Q: What does r2SCAN give for tetragonal CaPd4Zn8 (I4/mmm)?
A: The elastic modulus c11 is 187 GPa, the elastic modulus c12 is 61.0 GPa, the elastic modulus c13 is 72.3 GPa, the elastic modulus c33 is 200 GPa, the elastic modulus c44 is 32.5 GPa and the elastic modulus c66 is 15.3 GPa.

Q: What does r2SCAN give for monoclinic Ge2RhY2 (C2/m)?
A: The elastic modulus c46 is 10.0 GPa.

Task: estimate the r2SCAN result for monoclinic Au2Ga4Pd (C2/m).
Answer: elastic modulus c11 222 GPa, elastic modulus c12 72.3 GPa, elastic modulus c13 89.9 GPa, elastic modulus c22 80.1 GPa, elastic modulus c23 70.4 GPa and elastic modulus c33 121 GPa

Task: estimate the r²SCAN+rVV10 result for orthorhombic Bi2Eu (Cmcm).
Answer: elastic modulus c11 72.5 GPa, elastic modulus c12 22.2 GPa, elastic modulus c13 43.7 GPa, elastic modulus c22 64.2 GPa, elastic modulus c23 27.1 GPa and elastic modulus c33 78.7 GPa

Task: estimate the r2SCAN result for Ag3(O2)F2 (C2/m).
Answer: elastic modulus c11 102 GPa, elastic modulus c12 89.7 GPa, elastic modulus c13 64.5 GPa, elastic modulus c22 116 GPa, elastic modulus c23 72.7 GPa and elastic modulus c33 58.0 GPa

Q: What does r2SCAN give for orthorhombic AgIn5Mg6 (Cmmm)?
A: The elastic modulus c44 is 13.5 GPa, the elastic modulus c55 is 13.7 GPa and the elastic modulus c66 is 21.8 GPa.

Q: What does r2SCAN give for orthorhombic GaZn2Zr2 (Cmmm)?
A: The elastic modulus c44 is 58.2 GPa, the elastic modulus c55 is 87.5 GPa and the elastic modulus c66 is 88.6 GPa.

Task: estimate the r2SCAN result for triclinic GaNa6P3 (P-1).
Answer: elastic modulus c44 18.4 GPa, elastic modulus c55 16.2 GPa, elastic modulus c66 22.6 GPa, elastic modulus c14 -0.5 GPa, elastic modulus c15 4.7 GPa and elastic modulus c16 0.2 GPa

Task: estimate the r2SCAN result for monoclinic Ca6NPd2 (P2_1/c).
Answer: elastic modulus c46 -0.9 GPa

Q: What does r²SCAN+U give for Bi2CoMnO6 (C2/c)?
A: The elastic modulus c11 is 206 GPa, the elastic modulus c12 is 70.0 GPa, the elastic modulus c13 is 109 GPa, the elastic modulus c22 is 197 GPa, the elastic modulus c23 is 87.0 GPa and the elastic modulus c33 is 265 GPa.

Q: What does r2SCAN give for orthorhombic Pt3Se8Ta2 (Pbam)?
A: The elastic modulus c44 is 7.8 GPa, the elastic modulus c55 is 13.1 GPa and the elastic modulus c66 is 29.9 GPa.

Q: What does r2SCAN give for triclinic B6Cu9O22Ti2 (P-1)?
A: The elastic modulus c11 is 84.9 GPa, the elastic modulus c12 is 58.2 GPa, the elastic modulus c13 is 75.1 GPa, the elastic modulus c22 is 227 GPa, the elastic modulus c23 is 79.2 GPa and the elastic modulus c33 is 192 GPa.

Task: estimate the r2SCAN result for tetragonal Al8Cr4Sc (I4/mmm).
Answer: elastic modulus c11 234 GPa, elastic modulus c12 29.7 GPa, elastic modulus c13 43.6 GPa, elastic modulus c33 183 GPa, elastic modulus c44 85.1 GPa and elastic modulus c66 75.2 GPa

Q: What does r²SCAN+rVV10 give for triclinic C8H8N2O2S4Zn (P-1)?
A: The elastic modulus c24 is 2.1 GPa, the elastic modulus c25 is -0.9 GPa, the elastic modulus c26 is -0.1 GPa, the elastic modulus c34 is 2.2 GPa, the elastic modulus c35 is 6.0 GPa and the elastic modulus c36 is 0.9 GPa.

Q: What does r2SCAN give for cubic silver (Fm-3m)?
A: The elastic modulus c11 is 125 GPa, the elastic modulus c12 is 92.9 GPa and the elastic modulus c44 is 44.9 GPa.
Measurements on it find a C11 of 124 GPa (A1, single crystal, 298 K, adiabatic), a C12 of 93.4 GPa (single crystal, 293 K) and a C44 of 46 GPa (cubic, single crystal, 298 K).

Task: estimate the r²SCAN+rVV10 result for C9H18S2Te (P21).
Answer: elastic modulus c11 18.7 GPa, elastic modulus c12 10.2 GPa, elastic modulus c13 10.4 GPa, elastic modulus c22 13.5 GPa, elastic modulus c23 9.5 GPa and elastic modulus c33 22.5 GPa

Q: What does r2SCAN give for triclinic Cr11NiS16 (P-1)?
A: The elastic modulus c24 is -3.3 GPa, the elastic modulus c25 is 2.3 GPa, the elastic modulus c26 is -0.8 GPa, the elastic modulus c34 is -9.8 GPa, the elastic modulus c35 is -8.9 GPa and the elastic modulus c36 is -9.1 GPa.

Task: estimate the r2SCAN result for monoclinic AsGeNSr2 (P2_1/m).
Answer: elastic modulus c11 114 GPa, elastic modulus c12 22.0 GPa, elastic modulus c13 32.6 GPa, elastic modulus c22 89.7 GPa, elastic modulus c23 32.0 GPa and elastic modulus c33 84.5 GPa

Q: What does r²SCAN+rVV10 give for Ba2GeSe (Cmcm)?
A: The elastic modulus c44 is 11.5 GPa, the elastic modulus c55 is 40.9 GPa and the elastic modulus c66 is 16.6 GPa.

Task: estimate the r2SCAN result for triclinic Al11Cr4 (P-1).
Answer: elastic modulus c11 199 GPa, elastic modulus c12 13.5 GPa, elastic modulus c13 65.8 GPa, elastic modulus c22 232 GPa, elastic modulus c23 52.4 GPa and elastic modulus c33 209 GPa

Q: What does r2SCAN give for orthorhombic Ba3CCl4O3 (Pnma)?
A: The elastic modulus c44 is 15.5 GPa, the elastic modulus c55 is 13.1 GPa and the elastic modulus c66 is 21.9 GPa.

Task: estimate the r2SCAN result for triclinic Au2Ba13 (P-1).
Answer: elastic modulus c45 0.7 GPa, elastic modulus c46 -1.2 GPa and elastic modulus c56 1.5 GPa

Q: What does r²SCAN+rVV10 give for monoclinic Au3Sb2Sn2 (C2/m)?
A: The elastic modulus c44 is 17.7 GPa, the elastic modulus c55 is 24.8 GPa, the elastic modulus c66 is 25.6 GPa, the elastic modulus c15 is -4.1 GPa, the elastic modulus c25 is -1.7 GPa and the elastic modulus c35 is -8.6 GPa.

Task: estimate the r2SCAN result for monoclinic CoLa8Pt2Ru (P2/m).
Answer: elastic modulus c11 21.1 GPa, elastic modulus c12 28.7 GPa, elastic modulus c13 21.6 GPa, elastic modulus c22 66.7 GPa, elastic modulus c23 35.1 GPa and elastic modulus c33 71.0 GPa

Q: What does r²SCAN+rVV10 give for C11H11NO2 (P21)?
A: The elastic modulus c44 is 7.0 GPa, the elastic modulus c55 is 11.7 GPa, the elastic modulus c66 is 8.0 GPa, the elastic modulus c15 is -3.9 GPa, the elastic modulus c25 is -2.5 GPa and the elastic modulus c35 is 1.8 GPa.

Q: What does r²SCAN+rVV10 give for Ba3Ag2S4 (C2/m)?
A: The elastic modulus c44 is 18.2 GPa, the elastic modulus c55 is 30.6 GPa, the elastic modulus c66 is 27.8 GPa, the elastic modulus c15 is -4.9 GPa, the elastic modulus c25 is 5.0 GPa and the elastic modulus c35 is -2.7 GPa.

Task: estimate the r²SCAN+rVV10 result for tetragonal Cl5NbRb2S (I4mm).
Answer: elastic modulus c11 36.7 GPa, elastic modulus c12 7.4 GPa, elastic modulus c13 13.7 GPa, elastic modulus c33 26.2 GPa, elastic modulus c44 11.8 GPa and elastic modulus c66 5.9 GPa

Q: What does r²SCAN+rVV10 give for monoclinic C12H12Cl4Cu2N6 (C2/c)?
A: The elastic modulus c11 is 60.2 GPa, the elastic modulus c12 is 19.3 GPa, the elastic modulus c13 is 7.3 GPa, the elastic modulus c22 is 12.8 GPa, the elastic modulus c23 is 9.9 GPa and the elastic modulus c33 is 40.5 GPa.

Task: estimate the r2SCAN result for orthorhombic MnZr3 (Cmcm).
Answer: elastic modulus c11 146 GPa, elastic modulus c12 54.7 GPa, elastic modulus c13 69.1 GPa, elastic modulus c22 139 GPa, elastic modulus c23 72.6 GPa and elastic modulus c33 115 GPa

Task: estimate the r2SCAN result for rhombohedral CrLa6O12 (R-3).
Answer: elastic modulus c11 196 GPa, elastic modulus c12 107 GPa, elastic modulus c13 87.2 GPa, elastic modulus c33 196 GPa, elastic modulus c44 50.7 GPa and elastic modulus c14 -0.5 GPa

Q: What does r2SCAN give for SrPd3Si2 (Imma)?
A: The elastic modulus c11 is 234 GPa, the elastic modulus c12 is 89.6 GPa, the elastic modulus c13 is 101 GPa, the elastic modulus c22 is 163 GPa, the elastic modulus c23 is 81.2 GPa and the elastic modulus c33 is 180 GPa.

Q: What does r2SCAN give for Ca2TiSnSi2O10 (P-1)?
A: The elastic modulus c24 is 28.6 GPa, the elastic modulus c25 is 8.3 GPa, the elastic modulus c26 is -24.2 GPa, the elastic modulus c34 is -15.8 GPa, the elastic modulus c35 is -3.9 GPa and the elastic modulus c36 is -8.1 GPa.